{"compound": "BN", "space_group": "F-43m", "system": "interstitial B, net spin 0 μB at charge +3 and 1 μB at charge +2", "method": "HISS", "remark": "one charge is never the lowest (negative U); one vibration describes it poorly; such values missed their lab check", "mean number of phonons emitted (Huang–Rhys factor) on relaxing in charge state +3 from the charge +2 geometry": 22, "effective phonon energy ħΩ in charge state +3, along the +3/+2 configuration coordinate [meV]": 101, "effective phonon energy ħΩ in charge state +2, along the +3/+2 configuration coordinate [meV]": 79, "spectral width of the emission at T = 0 K (h⁺ capture, initial q = +2) [eV]": 0.61}
{"compound": "homogeneous gas-phase protolytic reaction between SiH3N(CH3)2 and CH3CH(CH3)OH producing SiH3OCH(CH3)2 and HN(CH3)2", "method": "transition-state theory with Eckart tunneling on PW6B95-D3(BJ)//ωB97X-D3(BJ)", "remark": "the same calculation in ωB97M-V missed its lab check on rates", "log10(k∞/cm³ molecule⁻¹ s⁻¹) at 100 °C": -23.6, "log10(k∞/cm³ molecule⁻¹ s⁻¹) at 200 °C": -22.1, "log10(k∞/cm³ molecule⁻¹ s⁻¹) at 300 °C": -21.0, "log10(k∞/cm³ molecule⁻¹ s⁻¹) at 400 °C": -20.2}